First-principles data

Task: estimate the PBEsol result for Tb2Ni2Zn (Immm, No. 71).
Answer: volume 17.7 Å³/atom

Q: What does an estimate of Ce³⁺'s light (r2SCAN+U ΔSCF and a learned potential's force constants) give for Sr5B4TeO14 (P4/mnc, No. 128)?
A: The estimated Stokes shift of Ce³⁺ is 0.62 eV and the estimated width of each of Ce³⁺'s two emission bands at 300 K is 347 meV.

Q: What does revTPSS give for Fe2Ga3 (P-3m1, No. 164)?
A: The density is 7.54 g/cm³ and the states at Fermi level is 0.41 per eV per atom.

Q: What does r2SCAN+rVV10 give for Sc4In2N (I4/mmm, No. 139)?
A: The density is 4.92 g/cm³, the energy above competing phases is 148 meV/atom, the cohesive energy is 4.80 eV/atom and the states at Fermi level is 0.55 per eV per atom.

Task: estimate the r2SCAN-L result for Hf4CN3 (R-3m).
Answer: net moment 0.00 μB/atom

Task: estimate the r2SCAN result for a (112) slab of CeThSi4 (I-4m2, No. 119).
Answer: adsorption energy of N by r2SCAN -1.37 eV

Task: estimate the r2SCAN+rVV10 result for a (11-21) slab of Cs6K7 (P63/mmc, No. 194).
Answer: surface energy 0.13 J/m2

Task: estimate the r2SCAN+rVV10 result for Hg24Zn7NbSe32 (I-42m, No. 121).
Answer: energy of formation -0.35 eV/atom